Q: What does PET-MAD-S 1.6 (machine-learned potential) give for CdInAsS (R3m)?
A: The E_f is -0.6 eV atom⁻¹.

Task: estimate the EAM (force field) result for MoCu₃ (Pm3̄n).
Answer: volume 13 Å3/atom

Task: estimate the r2SCAN result for BaAl₂HfO₆ (P4/mmm).
Answer: direction-averaged hole mass m_h (harmonic mean) 2.012 mₑ

Q: What does HSE06+D3 give for H₄GeNI₃ (R3)?
A: The onset of the high-absorption region (α ≥ 10/μm) is 2.855 eV, the R at 589 nm is 17.02 %, the index of refraction at 589 nm is 2.404, the absorption index k at 589 nm is 0.006, the index of refraction at 193 nm is 1.780 and the absorption index k at 193 nm is 0.958.

Q: What does HSE06 give for Pb₂Li₂STeF₂ (P4mm)?
A: The onset of the high-absorption region (α ≥ 10/μm) is 3.403 eV, the R at 589 nm is 21.69 %, the index of refraction at 589 nm is 2.744, the absorption index k at 589 nm is 0.004, the index of refraction at 193 nm is 1.791 and the absorption index k at 193 nm is 1.987.

Task: estimate the PET-OMat-S (machine-learned potential) result for FeCo₂Rh (I4/mmm).
Answer: Hill-averaged shear modulus G_H 72.70 GPa, E_Hill 180.9 GPa, energy relative to the I4̄m2 phase 5.29 meV per atom, Poisson's ratio (Hill) 0.244, longitudinal wave velocity of the polycrystalline aggregate 4.750 km/s and transverse elastic wave velocity in the polycrystal 2.764 km/s

Q: What does DD-RSH-CAM give for Cs₂PdH₆ (Fm3̄m) (using the Rb₂PdH₆ cell parameters)?
A: The calculated smallest valence-to-conduction band gap at the same k-point is 5.744 eV.

Q: What does LDA+SOC give for Rb2CaBr4 (I4/mmm)?
A: The calculated energy gap is 3.6 eV.